Calculated properties

DFT (PBEsol) predicts that HgBeS2 (space group R3m) (remark: doubtful) has an εs of 14.1. DFT (r2SCAN) predicts that AuCu3-type YIn3 (space group Pm-3m) (at 8 GPa) (remark: doubtful) has a Fermi velocity averaged over the Fermi surface of 6.843 10⁵ m/s.